crystal  case  method  remark  result
Si(111) with one Cl on each top Si atom  etch step Cl(g) → Cl (on the site's own Si), with the surface's Si-Si and Si-Si (the named bond) parted (the first reaction of Cl• near the Si-Si back bond of (*Si)2SiCl2; once the site has reacted with 1 Cl2), 1.15 nm² supercell  HSE06-D3(BJ)//r²SCAN+rVV10  not checked against measurements; an adsorbed atom starts beneath the surface; includes the strain of a crowded layer; without the halogen atom's spin-orbit coupling  adsorption energy before reaction (negative if bound) -0.31 eV
otherwise H-passivated 4H-SiC(000-1) surface with bilayer-high steps  reaction CH3Cl(g) → CH3* + Cl* (dissociative adsorption; CH3 goes to the Si atom and Cl to the C atom) at an atom of a step's edge and the lower terrace's nearest (bare Si and bare C), 2.62 nm² supercell  HSE06-D3(BJ)//r²SCAN+rVV10  not checked against measurements  adsorption energy before reaction (negative if bound) -0.90 eV; reaction energy (from the separated reactants to the product) -2.84 eV; reaction energy (from the separated reactants to the product, at the best site found) -4.04 eV
α-cristobalite SiO2(101) with 4.9 single silanols per nm²  reaction O-H* + BBr3 → O-BBr2* + HBr (first ligand exchange), 1.63 nm² cell  HSE06-D3(BJ)//r²SCAN+rVV10  not checked against measurements  adsorption energy before reaction (negative if bound) -0.93 eV; reaction energy (from the separated reactants to the separated products) -0.80 eV; reaction energy (from the separated reactants to the separated products, at the best site found) -0.85 eV; reaction energy (from the separated reactants to the adsorbed products, before desorption) -1.25 eV; desorption energy of the gaseous product 0.45 eV
otherwise H-passivated Ge(110) surface  reaction SiH3Cl(g) → SiH3* + Cl* (dissociative adsorption) at two bonded surface atoms (bare Ge and bare Ge), 1.36 nm² supercell  r²SCAN+rVV10  not checked against measurements  adsorption energy before reaction (negative if bound) -0.37 eV; reaction energy (from the separated reactants to the product) -1.60 eV
beta-Si3N4 (0001) surface bearing 6.0 NH2 and 6.0 NH per nm²  etch step (*N)2SiF2 + H(g) → (*N)SiF2• + *NH (H• breaking the Si-N back bond, from the N side; once the site has reacted with 1 HF; the site also has a dative bond to *NH2), 1.50 nm² supercell  r²SCAN+rVV10  not checked against measurements  adsorption energy before reaction (negative if bound) -0.08 eV; reaction energy (from the separated reactants to the product, at the best site found) -0.46 eV
amorphous form of AlOF  ligand transfer F* + BCl3 → Cl* + BFCl2, which hands Cl to a top Al atom (originally bonded to 4 F and 2 O), 1.39 nm² supercell  HSE06-D3(BJ)//r²SCAN+rVV10  not checked against measurements; one site of one small amorphous model; the starting site has a lower form  adsorption energy before reaction (negative if bound) -0.62 eV; reaction energy (from the separated reactants to the separated products) -0.35 eV; reaction energy (from the separated reactants to the adsorbed products, before desorption) -0.95 eV; desorption energy of the gaseous product 0.60 eV
otherwise H-covered Si(110)  reaction SiHCl3(g) → SiHCl2* + Cl* (dissociative adsorption; SiHCl2 goes to the Ge atom and Cl to the Si atom) at two bonded surface atoms (bare Si and bare Ge), 1.25 nm² cell  HSE06-D3(BJ)//r²SCAN+rVV10 with a CCSD(T) cluster correction  not checked against measurements  adsorption energy before reaction (negative if bound) -0.44 eV; reaction energy (from the separated reactants to the product) -2.25 eV
AlN(10-10) passivated with NH2 on Al and H on N, one on each top-layer atom  reaction N-H* + Hf(NEtMe)4 → N-Hf(NEtMe)3* + HNEtMe (first ligand exchange), 0.93 nm² supercell  RPBE//r²SCAN+rVV10  not checked against measurements  adsorption energy before reaction (negative if bound) 1.42 eV; reaction energy (from the separated reactants to the separated products) 0.76 eV; reaction energy (from the separated reactants to the separated products, at the best site found) 0.81 eV; reaction energy (from the separated reactants to the adsorbed products, before desorption) 2.14 eV; desorption energy of the gaseous product -1.39 eV
amorphous HfO2 surface with 6.7 OH nm⁻²  etch step HBr(g) → Br (held as an anion, near the surface but with no covalent bond to it) + H (on 1 O) (HBr splitting its H-Br bond, starting over Hf and O), 1.19 nm² supercell  RPBE//r²SCAN+rVV10  not checked against measurements; one patch of a glass that a learned potential made  adsorption energy before reaction (negative if bound) 0.02 eV; reaction energy (from the separated reactants to the product) -0.77 eV
hydroxyl-covered α-Al2O3(0001) surface bearing 15.3 bridging OH groups nm⁻²  reaction O-H* + CoCp2 → O-Co(C5H5)* + CpH (first ligand exchange), 1.37 nm² supercell  rev-vdW-DF2//r²SCAN+rVV10  not checked against measurements  adsorption energy before reaction (negative if bound) -0.66 eV; reaction energy (from the separated reactants to the adsorbed products, before desorption) 1.41 eV
bare (100) surface of MgO  etch step CHF3(g) → CHF2 (on 1 Mg and 1 O) + F (on 1 Mg) (CHF3 breaking its C-F bond), cell area 1.41 nm²  RPBE//r²SCAN+rVV10  not checked against measurements  adsorption energy before reaction (negative if bound) 0.17 eV; reaction energy (from the separated reactants to the product) 0.40 eV
GaN(0001) with H background coverage around the reaction site  reaction NH3(g) + CH3* → NH2* + CH4(g) (exchange with a surface group; the molecule's H atom bonds to the surface group's C atom, and the rest of the molecule stays on the surface) at a surface B atom next to Ga, θ_H = 0.75 ML, neighbouring Ga site occupied by H, cell area 1.05 nm²  RPBE//r²SCAN+rVV10  not checked against measurements  adsorption energy before reaction (negative if bound) -1.12 eV; reaction energy (from the separated reactants to the separated products) -1.05 eV; reaction energy (from the separated reactants to the adsorbed products, before desorption) -0.90 eV; desorption energy of the gaseous product -0.14 eV